formula, space group, case, method, remark, result
C6 Nb1 Ta4 Ti1, Cm, -1.5% strain applied along the [010] axis, DFT-PBE, -, unit-cell edge length a 10.50 Å; unit-cell parameter b 3.104 Å; unit-cell parameter c 8.922 Å; theoretical density 11.82 g/cc; average nearest-neighbor distance 2.204 Å; distance from carbon to the closest atom in its first coordination shell 2.188 Å
PbIrPAs, P3m1, -, PET-OMAD-S (machine-learned potential), doubtful: it relaxed to a cell whose proportions differ from the given one's by over 8%, lowest optical-branch frequency at the BZ center (negative for an imaginary mode) 35.84 cm-1
ordered Mg0.75Zn0.25O, R-3m, -, GW (G₀W₀@PBE), -, theoretical smallest valence-to-conduction band gap at the same k-point 5.169 eV
Ag2 O2 Zn1, P2_1/c, under biaxial strain of +1% in the (100) plane, DFT-PBE, -, maximum distance from O to its first-shell neighbors 2.257 Å; ε⊥ (normal to the (100) plane) -1.330 %
KScO2, R-3m, -, DFT-PBE, -, ΔHf -2.76 eV/atom
Hf1 O8 Si1 Ti1 Zr1, P2, under biaxial strain of +2% in the (100) plane, DFT (r2SCAN), -, maximum distance from O to its first-shell neighbors 2.370 Å; ε⊥ (normal to the (100) plane) -2.282 %
Al1 La1 Ru1, Imma, under biaxial strain of +2.25% in the (001) plane, LAK, -, theoretical energy band gap 0.00 eV
h-BN, -, under biaxial strain of -4.5% in the (0001) plane, DFT (LDA), -, electron effective mass m* 0.51 m0
Ge2 N2 O1, Cmc2_1, -, MACE-MPA-0 (machine-learned potential), -, isotropic shear modulus μ (Hill approximation) 50.53 GPa; Hill Young's modulus EH 125.6 GPa; νH 0.243; longitudinal sound velocity vl (polycrystalline) 5.787 km s⁻¹; polycrystalline transverse sound velocity 3.373 km s⁻¹; θD from the mean sound velocity 460.5 K
Ge1 Te1 Zr1, P4/nmm, -2.4% strain applied along the [001] axis, r2SCAN+rVV10, -, lowest optical-branch frequency at the BZ center (negative for an imaginary mode) 84.53 cm-1
Hf1 O6 V2, C2, -, DFT-PBEsol, -, "theoretical density 3.441 g/cc; average nearest-neighbor distance 1.785 Å; unit-cell edge length a 10.22 Å; unit-cell parameter b 5.595 Å; unit-cell parameter c 6.353 Å; ∠(a, c) of the conventional cell 90.00 degrees"
B1 P1, -, isolated sheet, DFT-PBE, -, theoretical smallest valence-to-conduction band gap at the same k-point 0.907 eV